DFT results

B interstitial diffusion within the plane of the Σ3 (112)[11̄0] symmetric tilt GB in CsCl-type RuAl was studied in RPBE (remark: not checked against measurements), where its migration energy along [11̄0] equals 1.75 eV, its migration energy along [111̄] equals 2.41 eV, its minimum migration barrier over directions, relative to the bulk value equals 0.45 eV and its migration barrier in the easiest direction minus the bulk's, plus the segregation energy equals -0.83 eV. Within r2SCAN+rVV10, one P atom on free-standing monolayer h-BN with a six-atom hole (one ring) whose 6 rim atoms each carry one H (at a site where it displaces an atom of the sheet) (remark: bonds of the sheet break open) is found to have a d⊥ from the sheet midplane of 1.66 Å, a lateral distance d_lat to the centre of the defect of 1.50 Å, a shortest guest–sheet P–H distance of 1.42 Å and a shortest guest–sheet P–B distance of 1.97 Å. diamond (Fd-3m) with 0.781% of the C atoms replaced by Sb (1.4×10²¹ cm⁻³) (neutral dopants arranged periodically, fixed undoped r2SCAN cell, without spin-orbit interaction) was studied in HSE06 on r2SCAN geometries (remark: not checked against measurements), where its number of free electrons donated by each dopant atom equals 1 and its calculated Eg (undoped host) equals 5.295 eV. The reaction Ga* + 3 F* + 3 H2O(g) → Ga vacancy + Ga(OH)3(g) + 3 HF(g) at a top Ga atom (originally bonded to 5 F) on GaF₃(011̄2), fivefold site (cell area 2.01 nm²) was studied in HSE06-D3(BJ)//r2SCAN+rVV10 (remark: r2SCAN+rVV10 missed its lab check on which materials etch), where its ΔE_overall per atom removed equals 4.84 eV.